Simulation summary

When the (10-13) surface of AlSiSe3 in P-31m (ending in Se over Se, half a plane of Si, Se, Al, Se and Se, from the bulk band edges) is calculated with r2SCAN+rVV10, the ionisation energy is 6.09 eV.

When the (010) surface plane of Tl2MnF5·H2O in Cmcm (terminated by 2 F over 2 Tl, from the bulk band edges) is calculated with r2SCAN+U+rVV10, the ionisation energy is 6.26 eV.

We ran r2SCAN on the (001) surface plane of scheelite strontium tungsten oxide (terminated by 2 O over SrW, from the bulk band edges) and found that its ionisation energy is 7.60 eV.

When the (20-1) surface plane of AgCuTiTe3 in C2/m (terminated by Te over Te and TiTe, from the bulk band edges) is calculated with r2SCAN+rVV10, the ionisation energy is 4.90 eV.

When the (110) surface plane of thallium gallium ditelluride (TlGaTe2) in I4/mcm (terminated by half a layer of Tl over Te, from the bulk band edges) is calculated with r2SCAN+rVV10, the ionisation energy is 4.33 eV.

When the (110) surface plane of Rb2SnTe5 in I4/mcm (terminated by half a layer of Rb over Te, from the bulk band edges) is calculated with HSE06, the ionisation energy is 3.41 eV.

When the (101) surface plane of MgNi2O3 in Immm (terminated by NiO over MgO, from the bulk band edges) is calculated with r2SCAN+U, the ionisation energy is 5.58 eV.

We ran r2SCAN on the (11-1) surface plane of M-type gadolinium orthotantalate in C2/c (terminated by O over Gd, from the bulk band edges) and found that its ionisation energy is 5.87 eV.

We ran r2SCAN on the (100) surface plane of Ag3FeF8 in P1 (terminated by Ag over 4 F, from the bulk band edges) and found that its ionisation energy is 7.18 eV.

We ran HSE06 on the (010) surface plane of MnTaO4 in P2/c (terminated by 2 O over Mn, from the bulk band edges) and found that its ionisation energy is 7.06 eV.

We ran HSE06 on the (01-12) surface plane of CaNi4O8 in R-3m (terminated by O over O and 2 Ni, from the bulk band edges) and found that its ionisation energy is 7.21 eV.

When the (101) surface of BaCuSF in P4/nmm (ending in S over CuF, from the bulk band edges) is calculated with r2SCAN, the ionisation energy is 3.76 eV.

When the (100) surface plane of UV3O10 in P-1 (terminated by 2 O over O, from the bulk band edges) is calculated with HSE06, the ionisation energy is 7.29 eV.

When the (0001) surface plane of trigonal yttrium oxide sulfide (terminated by O over Y, from the bulk band edges) is calculated with HSE06, the ionisation energy is 5.93 eV.

When the (001) surface of BaFe2(PO4)2 in P1 (ending in half a plane of Ba over O, P and 2 O, from the bulk band edges) is calculated with r2SCAN+U, the ionisation energy is 3.79 eV.

We ran r2SCAN+rVV10 on the (011) surface plane of UTe4Br5 in P-1 (terminated by Br over U, from the bulk band edges) and found that its ionisation energy is 6.14 eV.

When the (0001) surface plane of In6TeO12 in R-3 (terminated by 3 O over 3 O and 3 In, from the bulk band edges) is calculated with HSE06, the ionisation energy is 8.09 eV.

When the (100) surface plane of orthorhombic antiperovskite Sr3SiO (terminated by 2 Sr over Si, from the bulk band edges) is calculated with r2SCAN+rVV10, the ionisation energy is 1.83 eV.

We ran HSE06 on the (001) surface plane of Zr3SnO8 in I-42m (terminated by 2 O over 2 Zr, from the bulk band edges) and found that its ionisation energy is 8.85 eV.

We ran r2SCAN+rVV10 on the (101) surface plane of TlCl2 in I4_1/a (terminated by TlCl over Cl, from the bulk band edges) and found that its ionisation energy is 6.89 eV.

In the lab, Nb2O5 (phase not stated) shows an ionisation energy of 7.79 eV. When the (001) surface plane of N-niobia (terminated by 3 O over O, 3 O and 4 Nb, from the bulk band edges) is calculated with r2SCAN, the ionisation energy is 6.49 eV.

When the (10-14) surface plane of calcite calcium carbonate in R-3c (terminated by O over CaCO, from the bulk band edges) is calculated with HSE06, the ionisation energy is 7.45 eV.

When the (010) surface plane of C7H5LaO7S in P-1 (terminated by O over 2 H, from the bulk band edges) is calculated with HSE06, the ionisation energy is 7.17 eV.

We ran HSE06 on the (010) surface plane of orthorhombic lanthanum dititanate in Cmc2_1 (terminated by O over LaO, from the bulk band edges) and found that its ionisation energy is 7.47 eV.

We ran r2SCAN on the (010) surface plane of Sr2CdWO6 in P2_1/c (terminated by O over O, from the bulk band edges) and found that its ionisation energy is 6.54 eV.

When the (10-11) surface plane of Ba3TeS2 in P-3m1 (terminated by half a layer of Ba over S, Ba and Te, from the bulk band edges) is calculated with r2SCAN+rVV10, the ionisation energy is 3.88 eV.

We ran HSE06 on the (010) surface plane of Ca3MgO4 in Pmmm (terminated by CaMgO2 over Ca2O2, from the bulk band edges) and found that its ionisation energy is 5.61 eV.

When the (010) surface plane of lead zirconate titanate 50/50 (Pb2ZrTiO6) in Cm (terminated by half a layer of O over Pb2ZrTiO2, from the bulk band edges) is calculated with HSE06, the ionisation energy is 6.74 eV.

We ran r2SCAN on the (101) surface of MgGeP2 in I-42d (ending in half a plane of P over Mg, from the bulk band edges) and found that its ionisation energy is 4.87 eV.

We ran r2SCAN on the (01-1) surface plane of beta-bismuth orthotantalate (terminated by O over O and TaO, from the bulk band edges) and found that its ionisation energy is 8.08 eV.

When the (0001) surface of MnPtTeO6 in P-31c (ending in half a plane of Mn over 3 O, from the bulk band edges) is calculated with HSE06, the ionisation energy is 7.22 eV.

We ran r2SCAN on the (10-11) surface of BaCaMgF6 in P-31c (ending in F over F and Mg, from the bulk band edges) and found that its ionisation energy is 8.71 eV.